Computed values

With r2SCAN, we obtain for Y2RhIr3P4 (space group P-4m2) a reflectivity at 450 nm of 40 %, a reflectivity at 550 nm of 43 %, a reflectivity at 633 nm of 44 % and a reflectivity at 650 nm of 45 %.